- NaRhPb2 (Cmcm), (041) surface: DFT-r2SCAN work function Φ 2.75 eV